First-principles data

A two-dimensional crystal of beta-zirconium diiodide (1 monolayer) was studied in DFT-LDA, where its calculated band-gap energy equals 0.39 eV. Experiment gives bulk ZrI2 (β (WTe2 type), Pmn21) a band gap of 0.1 eV (approximate, electrical).